DFT results

BiEuRb (space group P4/nmm, No. 129) by r²SCAN+rVV10 → cell volume per atom 45 A^3/atom
SnCa₃S₄ (space group Pmn2₁, No. 31) by HSE06 → theoretical minimum direct band gap 1.46 eV